DFT results

formula, case, theory, remark, result
(0001)-oriented β-Si₃N₄ surface exposing 6.0 Si-H sites/nm² and 6.0 NH sites/nm², "reaction Si-H* + RuCp2 → Si-Ru(C5H5)* + CpH (RuCp2 = bis(cyclopentadienyl)ruthenium), in-plane cell area 1.50 nm², pressure of the gas 10 Pa", transition-state theory on HSE06-D3(BJ)//r²SCAN+rVV10, r2SCAN+rVV10 missed its lab check on sticking probabilities; a lower path may exist, Arrhenius activation energy for reaction from the adsorbed state (250 °C) 2.71 eV; log10[k(250 °C)/s⁻¹] for the adsorbed precursor state reacting -13.5; common logarithm of the rate coefficient for the reverse process (per second) at 250 °C 7.5; log10 γ (γ = reaction probability per collision) at 250 °C -23.8
amorphous HfO₂ film surface with an areal OH density of 6.7/nm², "reaction O-H* + HfCp(NMe2)3 → O-Hf(C5H5)(NMe2)2* + HNMe2 (HfCp(NMe2)3 = (cyclopentadienyl)tris(dimethylamido)hafnium) at a full inhibitor layer of acetic acid (bound by AcOH + OH* → C2H3O2* + H2O; 6.7 per nm²), less one molecule per cell,, in-plane cell area 1.19 nm², pressure of the gas 10 Pa", transition-state theory on rev-vdW-DF2//r²SCAN+rVV10, "not checked against measurements; a surface atom is drawn up, over an unknown barrier; from a constrained structure, not a true saddle; one patch of a glass that a learned potential made; the inhibitors move aside, over an unknown barrier; the top may be a constrained point on the way into the layer; with estimated vibrations", Arrhenius activation energy for reaction from the adsorbed state (250 °C) 2.01 eV; log10[k(250 °C)/s⁻¹] for the adsorbed precursor state reacting -11.3; log10 γ (γ = reaction probability per collision) at 250 °C -24.8
bare ruthenium(0001), "reaction Ru(tmm)(CO)3 → Ru(tmm)(CO)2* + CO* (Ru(tmm)(CO)3 = tricarbonyl(trimethylenemethane)ruthenium) at a full inhibitor layer of 1,2-ethanedithiol (bound by ethanedithiol → C2H5S2* + ½ H2; 3.2 per nm²), less one molecule per cell,, in-plane cell area 1.57 nm², pressure of the gas 10 Pa", transition-state theory on rev-vdW-DF2//r²SCAN+rVV10, not checked against measurements; an unconfirmed saddle; other bonds change too; with estimated vibrations, "Arrhenius activation energy for reaction from the adsorbed state (250 °C) 1.33 eV; log10[k(250 °C)/s⁻¹] for the adsorbed precursor state reacting 0.3; common logarithm of the rate coefficient for the reverse process (per second) at 250 °C 4.9; log10 of the site-normalised forward rate (s⁻¹) at 250 °C, reverse step neglected 0.3"
amorphous SiO₂ film surface with an areal OH density of 4.1/nm², "reaction [C8H18O3P]* + Ru(tmm)(CO)3 → [C8H18O3P]Ru(tmm)(CO)2* + CO (Ru(tmm)(CO)3 = tricarbonyl(trimethylenemethane)ruthenium) at a full inhibitor layer of octylphosphonic acid (bound by OctPO3H2 + OH* → PC8H18O3* + H2O; 4.1 per nm²), less one molecule per cell,, in-plane cell area 1.45 nm², pressure of the gas 10 Pa", transition-state theory on optB88-vdW//r²SCAN+rVV10, not checked against measurements; an unconfirmed saddle; one patch of a glass that a learned potential made; the reference layer relaxed to a lower form; the slab has a lower form; with estimated vibrations, Arrhenius activation energy for reaction from the adsorbed state (250 °C) 2.13 eV; log10[k(250 °C)/s⁻¹] for the adsorbed precursor state reacting -8.6; common logarithm of the rate coefficient for the reverse process (per second) at 250 °C 10.8; log10 γ (γ = reaction probability per collision) at 250 °C -19.9
"Si(100)-(2×1), with one NH2 and one H on each dimer, and every NH2 on the same side of the row", "reaction N-H* + Hf(NMe2)4 → N-Hf(NMe2)3* + HNMe2 (Hf(NMe2)4 = tetrakis(dimethylamido)hafnium) at a full inhibitor layer of butanethiol (bound by BuSH + NH2* → C4H9S* + NH3; 3.4 per nm²), less one molecule per cell,, 1.18 nm² cell, gas at 10 Pa", transition-state theory on r²SCAN+rVV10, not checked against measurements; an unconfirmed saddle; with estimated vibrations, Arrhenius activation energy for reaction from the adsorbed state (250 °C) 0.77 eV; log10 of the pre-exponential factor for the reaction from the adsorbed state in s⁻¹ at 250 °C 8.6; log10[k(250 °C)/s⁻¹] for the adsorbed precursor state reacting 1.2; common logarithm of the rate coefficient for the reverse process (per second) at 250 °C 9.2; log10 γ (γ = reaction probability per collision) at 250 °C -10.8
amorphous MoO₃ with 4.1 OH/nm² (model of the native oxide on Mo), "reaction O-H* + Ru(tmm)(CO)3 → O-Ru(CO)3(tmm·H)* (Ru(tmm)(CO)3 = tricarbonyl(trimethylenemethane)ruthenium) at a full inhibitor layer of ethanol (bound by EtOH + OH* → C2H5O* + H2O; 3.4 per nm²), less one molecule per cell,, in-plane cell area 1.46 nm², pressure of the gas 10 Pa", transition-state theory on r²SCAN+rVV10, "not checked against measurements; a higher saddle may lie on the way; a structure isn't fully relaxed; from a constrained structure, not a true saddle; one patch of a glass that a learned potential made; with estimated vibrations", "Arrhenius activation energy for reaction from the adsorbed state (250 °C) 0.57 eV; log10 of the pre-exponential factor for the reaction from the adsorbed state in s⁻¹ at 250 °C 13.2; log10[k(250 °C)/s⁻¹] for the adsorbed precursor state reacting 7.7; common logarithm of the rate coefficient for the reverse process (per second) at 250 °C 2.3; log10 of the site-normalised forward rate (s⁻¹) at 250 °C, reverse step neglected -0.5"
"hydroxylated monoclinic ZrO2(-111), with 4.5 bridging OH per nm², carrying the product of O-H* + Mo(NtBu)2(NMe2)2 → O-Mo(NtBu)2(NMe2)* + HNMe2", "reaction Mo(NtBu)2(NMe2)* + H2 → MoH(NtBu)2* + HNMe2, in-plane cell area 1.33 nm², pressure of the gas 10 Pa", transition-state theory on r²SCAN+rVV10, not checked against measurements, "Arrhenius activation energy for reaction from the adsorbed state (250 °C) 1.62 eV; log10 of the pre-exponential factor for the reaction from the adsorbed state in s⁻¹ at 250 °C 10.6; log10[k(250 °C)/s⁻¹] for the adsorbed precursor state reacting -5.0; common logarithm of the rate coefficient for the reverse process (per second) at 250 °C -1.2; E_a,des of the gaseous product at 250 °C (Arrhenius) 0.76 eV; log₁₀ of the Arrhenius prefactor for desorption of the gaseous reaction product, in s⁻¹, at 250 °C 17.6"
bare W(110), "reaction Ru(tmm)(CO)3 → C7H5O3Ru* + H* (by C-H scission; Ru(tmm)(CO)3 = tricarbonyl(trimethylenemethane)ruthenium) at a full inhibitor layer of ethanol (bound by EtOH → C2H5O* + ½ H2; 6.7 per nm²), 1.48 nm² cell, gas at 10 Pa", transition-state theory on r²SCAN+rVV10, "not checked against measurements; from a constrained structure, not a true saddle; the inhibitors move aside, over an unknown barrier; the top may be a constrained point on the way into the layer; with estimated vibrations", Arrhenius activation energy for reaction from the adsorbed state (250 °C) 2.72 eV; log10 of the pre-exponential factor for the reaction from the adsorbed state in s⁻¹ at 250 °C 10.3; log10[k(250 °C)/s⁻¹] for the adsorbed precursor state reacting -15.8; common logarithm of the rate coefficient for the reverse process (per second) at 250 °C 1.9; log10 γ (γ = reaction probability per collision) at 250 °C -30.5